{"formula": "SrCa2Te3", "sg": "P-3m1", "xc": "HSE", "effective mass of electrons [mₑ]": 0.34}